We ran DFT (r2SCAN) on the (041) surface of SrPd4Si2 [Cmmm] (remark: perhaps lowered by a distortion) and found that its surface energy is 1.20 J/m2.